{"compound": "initially bare Cu2O(111), after adsorbing 9.7 HBr per nm²", "system": "1.24 nm² cell", "method": "r²SCAN+rVV10", "remark": "a rebuilt layer, which a real surface needn't reach; from a provisional projection", "mean ICOHP of the intact back bonds to Cu, O before the modification (surface Cu bonded to 1 Br of the added atoms) [eV]": -1.43, "mean ICOHP of the intact back bonds to Cu, O after the modification (surface Cu bonded to 1 Br of the added atoms) [eV]": -1.38}